Computed values

We ran PBEsol ΔSCF on r²SCAN+rVV10 geometries on a surface Ga atom (bonded to 4 O; 1.7 Å below the adsorbate-free surface's top heavy atom; one of 2 alike) beside the adsorbed product of the step O-H* + O-Mg(C5H5)* → (O)2Mg* + CpH (earlier: MgCp2 binds at O-H and loses Cp as CpH) on OH-terminated amorphous InGaZnO₄ (6.9 OH nm⁻²) (0.86 nm⁻² coverage) (remark: its lab check passed, but had no case like this; one small patch, and a learned potential made the glass; the surface is metastable, as it has a lower form; the product may have lower forms) and found that its Ga 2p3/2 binding energy shift relative to the substrate peak is -0.05 eV.